Calculated properties

a free-standing (101) film of 8 cation layers cut from polar orthorhombic (Pca21) HfO2 (polar axis c, bare) was studied in HSE06 on r²SCAN+rVV10 geometries (remark: not checked against measurements; it may have no barrier to the lower form; only metastable; the k-mesh can miss a band edge), where its IP of the P+ surface equals 4.70 eV, its VBM depth below the vacuum level of the negative polar face equals 7.47 eV, its electron affinity of the positive polar surface equals 1.66 eV, its electron affinity E_vac − E_C on the side with negative bound polarization charge equals 4.43 eV and its computed VBM–CBM gap (counting any surface states) equals 3.0 eV. a free-standing (101) film of 6 cation layers cut from polar orthorhombic (Pca21) ZrO2 (polar axis c, bare) was studied in HSE06 on r²SCAN+rVV10 geometries (remark: this method missed its lab check; it may have no barrier to the lower form; only metastable; the k-mesh can miss a band edge), where its bulk-referenced IP on the positive side of the polarization equals 6.47 eV and its depth of the bulk valence band maximum below the vacuum level of the negative polar face equals 8.06 eV. a free-standing (010) film of 2 cation layers cut from polar orthorhombic (Pca21) Hf0.5Zr0.5O2 (polar axis c, Hf and Zr in alternate planes, with 2 H2O taken up on each face per 27 Å² cell) was studied in one-shot HSE06 on r²SCAN+rVV10 orbitals and geometries (remark: not checked against measurements; sensitive to the arrangement of H; the k-mesh can miss a band edge), where its energy from the valence band maximum to the vacuum level (average of both surfaces) equals 8.01 eV, its E_ea averaged over the two sides equals 1.56 eV and its computed VBM–CBM gap (counting any surface states) equals 6.5 eV. Within one-shot HSE06 on r²SCAN+rVV10 orbitals and geometries, an unsupported 3-cation-layer slab model of the rutile (P42/mnm) SnO₂ (100) surface (clean surface) (remark: this method missed its lab check; the k-mesh can miss a band edge) is found to have an ionisation potential from the bulk valence band maximum averaged over the two faces of 9.15 eV.